Compound; Space group; Functional; Calculated least direct gap [eV]
AgI8Br; C2; HSE06 hybrid DFT; 1.69